Calculated properties

| Compound | Case | Method | Remark | Result |
|---|---|---|---|---|
| O-substituted N site in an a-Ta2O5 stack with TiN(001) electrodes on both sides and 5.2 more O per square nanometre | in the electrode, 4.3 Å from interface 1, coordinated by 6 Ti, 8.6×10¹³ cm⁻² | DFT-r2SCAN | one site in one model; only its sign was checked against measurements | shift in electron barrier height (positive if the EWF increases) 0.00 eV |
| α-cristobalite SiO2(101) with 4.9 single silanols per nm² | C atom (in a molecule with no bond to the surface; bonded to 3 H and N; one of 2 alike) of intact adsorbed HNMe2, coverage 0.61 per nm² | r2SCAN+rVV10 | - | smallest bond length d(C–H) 1.09 angstrom; largest bond length d(C–H) 1.10 angstrom; C-N bond distance 1.46 angstrom; height above the topmost non-hydrogen atom of the adsorbate-free surface 1.4 angstrom |